Ni(CO)4 adsorbed on bare Cu(111), coverage 1.14 per nm², intact | r2SCAN+rVV10 | total Bader charge summed over the adsorbate atoms, net of nuclear charge -0.49 e | Δφ upon adsorption -0.07 eV
Σ35 (513)[11-2] symmetric tilt grain boundary in fcc Ag | r²SCAN (remark: not checked against measurements) | work of separation of the interface 1.74 J/m2
bare MgO(100), C atom (bonded to 2 H, N and C; one of 4 alike) of intact adsorbed Zr(NEtMe)4, coverage 0.71 per nm² | PBEsol ΔSCF on r2SCAN+rVV10 geometries (remark: not checked against measurements) | core-level C 1s binding-energy shift (relative to C bonded to 2 H, N and C in gaseous Zr(NEtMe)4) -0.69 eV
α-cristobalite SiO2(101) with 2.4 OSiMe3 and 2.4 OH per nm², reaction O-H* + SiMe3(NMe2) → O-SiMe3* + HNMe2 (first ligand exchange), slab model with a 1.63 nm² lateral cell | RPBE//r2SCAN+rVV10 (remark: not checked against measurements) | adsorption energy of the reactant before it reacts (negative values mean binding) 1.40 eV | reaction energy from separated reactants to separated products 0.48 eV | reaction energy excluding product desorption (separated reactants to adsorbed products) 0.65 eV | energy cost of desorbing the gaseous product from the surface -0.17 eV
gas-phase reaction Al(N(CH3)2)2I → AlH(N(CH3)2)I + CH3NCH2 | rev-vdW-DF2//PBE0-D3(BJ) (remark: not checked against measurements) | ΔH_r(T = 298 K) 152.6 kJ mol⁻¹
gas-phase dissociation FeCpH(CO)2 → FeCp(CO)2 + H | r2SCAN-D4//ωB97X-D3(BJ) (remark: not checked against measurements) | dissociation energy at 0 K 2.69 eV
dissociative ionization of gaseous TeS by electron impact to give Te + S⁺ + 2 e⁻ | r2SCAN-D4//ωB97X-D3(BJ) (remark: not checked against measurements) | thermodynamic energy threshold E_thr at 0 K 13.90 eV
gaseous In(O2CH)3, name: tris(formato)indium | ωB97M-V//ωB97X-D3(BJ) (remark: not checked against measurements) | ionisation energy (vertical) 11.47 eV | IP_ad (cation rearranges during geometry optimization) 10.30 eV | adiabatic electron affinity (AEA) 1.26 eV | vertical detachment energy of the anion 3.40 eV
PF3 adlayer on the Si-terminated RhSi(011) surface (MnP-type structure, axes b < a < c), slab area 1.58 × 10⁻¹⁴ cm² per cell | RPBE//rev-vdW-DF2 (remark: not checked against measurements) | average adsorption energy per adsorbate at a coverage of 0.6 nm⁻² (negative if bound) -0.59 eV | average adsorption energy per adsorbate at a coverage of 1.3 nm⁻² (negative if bound) -0.59 eV | average adsorption energy per adsorbate at a coverage of 1.9 nm⁻² (negative if bound) -0.59 eV | average adsorption energy per adsorbate at a coverage of 2.5 nm⁻² (negative if bound) -0.59 eV | average adsorption energy per adsorbate at a coverage of 3.2 nm⁻² (negative if bound) -0.49 eV | average adsorption energy per adsorbate at a coverage of 3.8 nm⁻² (negative if bound) -0.41 eV
C2H2(ads) on Ru(10-11) | r2SCAN+rVV10//rev-vdW-DF2 (remark: the same calculation in rev-vdW-DF2 missed its lab check on binding energies) | Gibbs free energy change on adsorption (harmonic) at 200 °C and 10 Pa -2.50 eV | Gibbs free energy change on adsorption (harmonic) at 300 °C and 10 Pa -2.24 eV | Gibbs free energy change on adsorption (harmonic) at 400 °C and 10 Pa -1.99 eV
β-silicon nitride, boron-carbon pair (B_Si–C_Si), lowest-energy structure taken separately for each charge | DD-r2SCAN (remark: the supercell may bias an open shell's anisotropy; not checked against measurements) | lowest eigenvalue of the elastic dipole tensor in charge state 0 (positive for lattice expansion) -32.5 eV | intermediate eigenvalue of the elastic dipole tensor in charge state 0 (positive for lattice expansion) -21.0 eV | largest eigenvalue of the defect force-dipole tensor at charge 0 (positive when the defect expands the lattice) -4.4 eV
In-Ga-Zn oxide (amorphous, 1:3:6 metal atomic ratio), Ga atom (with a share of the trapped electrons; neighbours O at 1.82, 1.90 and 1.91 Å; nearest metal Ga at 2.35 Å; 6.42 Å from the defect) at interstitial H (charge -1; as a hydroxyl; nearest metals Zn at 2.3 Å, Zn at 2.4 Å, Ga at 2.4 Å, Zn at 2.7 Å and Zn at 2.9 Å) | r²SCAN (remark: such values missed their lab check; a learned potential made the glass; metals trap two of the electrons, and in HSE06 such forms are almost never as stable as charge +1) | ⁷¹Ga quadrupole coupling constant (C_Q) -23.0 MHz | asymmetry parameter of the nuclear quadrupole interaction 0.53
gallium phosphide in No. 216, Ga-site Be at the (111) ISF, q = -1, with respect to the same defect in the bulk on the polar fault's low-energy side | r2SCAN (VASP) (remark: not checked against measurements; uncertain by about 0.005 eV from the potential step across the fault) | site energy ΔE in a hexagonal (h) stacking environment, 0.4 Å from the centre of the planar defect towards the cation-terminated face 0.043 eV | segregation energy E_seg (negative if favourable) in locally hexagonal stacking, 2.8 Å from the fault centre on the anion-face side 0.032 eV | site energy at 3.6 Å from the fault center toward the cation face (cubic stacking) 0.014 eV | site energy at 5.9 Å from the fault center toward the anion face (cubic stacking) 0.005 eV | site energy at 9.9 Å from the fault center toward the cation face (cubic stacking) -0.001 eV
cyclo[C(CH2CH3)(SiI3)CHCHCHCH]* → cyclo[C(CH2CH3)(SiI2)CHCHCHCH]* + I* on the Si-terminated (111) surface of NiSi2 | r2SCAN+rVV10//rev-vdW-DF2 (remark: not checked against measurements) | reaction energy with each species adsorbed separately -1.37 eV
silicon-I, chlorine interstitial (Cl_i), total magnetic moment 0 μB for q = +1 and 1 μB for q = 0 | HISS (remark: depends on the cell's size; from an extrapolated curve; such barriers missed their lab check, and real ones can be far lower) | classical electron capture barrier at charge +1 from the configuration coordinate diagram 0.02 eV
BN in F-43m, Sb on B's site, charge +1, 1 unpaired electron, no free-carrier scattering, 1e20 defects/cm³ | r2SCAN + T-matrix and Boltzmann transport (remark: this method missed its lab check on dopants that give free carriers; the defect's scattering is probably a little low; leaves out scattering by the defect's spin or reorientation) | phononic thermal conductivity k_ph at 200 K 331 W/m·K | phononic thermal conductivity k_ph at 400 K 246 W/m·K | phononic thermal conductivity k_ph at 600 K 220 W/m·K
amorphous In-Ga-O with In:Ga = 2:1, O atom (neighbours Ga at 1.87 Å (which has 5 O), Ga at 1.99 Å (5 O), In at 2.08 Å (6 O); 2.54 Å from the defect) at interstitial H (charge -1; as H on metal; nearest metals In at 1.9 Å, In at 1.9 Å, Ga at 2.5 Å, Ga at 2.6 Å and In at 3.2 Å) | r²SCAN (remark: such values missed their lab check; a learned potential made the glass; usually not the lowest form at this charge; includes a lasting rearrangement of the glass) | C_Q(¹⁷O) 5.04 MHz | asymmetry parameter of the nuclear quadrupole interaction 0.52
gaseous MoCl, name: molybdenum monochloride | ωB97M-V//ωB97X-D3(BJ) (remark: not checked against measurements; a ground state's spin is unsure) | adiabatic electron affinity (AEA) 1.12 eV | vertical detachment energy of the anion 1.29 eV
Pt(111)/a-ZrO2/Pt(111) sandwich structure, interface (1) | LAK (remark: one small model of the interface; run without spin; the same calculation in HSE06 failed its lab check on electron barriers) | p-type Schottky barrier height (Fermi level to oxide VBM) 1.70 eV
the aqueous cleavage of the Al-O bond of Al(OH)2(H2O)-OSi(OH)3 (a cluster model of a silicate of Al) by acetic acid, 3 further explicit waters, etchant at 1 mol/L, a path on which the metal first binds the new group | ωB97M-V/C-PCM//B3LYP-D4 (remark: this method missed its lab check; includes the metal's uptake of water; the metal may hold too few waters; forms with a further bridge, which can be much lower, were left out) | product-complex free energy at 25 °C, referenced to the free reactants 6.4 kJ mol⁻¹
amorphous Ga2O3, O atom (bonded to 3 Ga at 1.81 to 2.03 Å), undefected host, quenched structure no. 3 | r2SCAN with semicore states (remark: such values missed their lab check; a learned potential made the glass) | C_Q(¹⁷O) 4.76 MHz
an isolated pair of neutral C and Ni atoms, lowest electronic state found, relative to the separate atoms | scalar-relativistic MP2 (remark: not checked against measurements) | V(r = 0.35 Å) 945.6 eV | V(r = 0.4 Å) 677.1 eV | V(r = 0.45 Å) 489.6 eV | V(r = 0.5 Å) 353.0 eV | V(r = 0.6 Å) 179.6 eV | V(r = 0.7 Å) 93.49 eV
gaseous Fe(CO)3(NMe3), name: tricarbonyl(trimethylamine)iron | B2GP-PLYP-D3(BJ)//ωB97X-D3(BJ) (remark: not checked against measurements; spin-contaminated) | ionisation energy (vertical) 6.59 eV | vertical electron affinity -0.31 eV | adiabatic electron affinity (AEA) 0.40 eV | vertical detachment energy of the anion 0.75 eV
bare TiN(100), reaction [C4H12NSi]* + Zr(NMe2)4 → NMe2* + [C4H12NSi]Zr(NMe2)3* (Zr(NMe2)4 = tetrakis(dimethylamido)zirconium) at a full inhibitor layer of bis(dimethylamino)dimethylsilane (bound by SiMe2(NMe2)2 → SiC4H12N* + C2H6N*; 1.1 per nm²), 1.78 nm² cell | rev-vdW-DF2//r2SCAN+rVV10 (remark: not checked against measurements; other bonds change too) | E(adsorbed products) − E(separated reactants) 0.94 eV